Task: estimate the PET-MAD-S 1.6 (machine-learned potential) result for B11 TiAg (P4/nmm).
Answer: min. optical phonon freq. at Γ (imag. as negative) 99.25 cm^-1

Q: What does GGA-PBEsol give for Al₂Mo (Fmmm)?
A: The min. optical phonon freq. at Γ (imag. as negative) is 61.10 cm^-1.

Task: estimate the GGA-PBEsol result for InGaAsSb (Pmm2) (+3% equibiaxial strain in (001)).
Answer: min. optical phonon freq. at Γ (imag. as negative) 48.39 cm^-1

Q: What does PBE+D3(BJ) give for Mo₃SnS₈ (P6̄m2)?
A: The min. optical phonon freq. at Γ (imag. as negative) is 19.99 cm^-1.